First-principles data

HSE06 hybrid DFT run on NbCsO3 (R3m) finished: volumetric mass density = 5.887 g cm⁻³, mean nearest-neighbour (NN) spacing = 2.052 angstrom, a-axis lattice constant = 6.002 angstrom, unit-cell edge length c = 7.426 angstrom, average Cs-site bond length (12 nearest neighbors) = 3.019 angstrom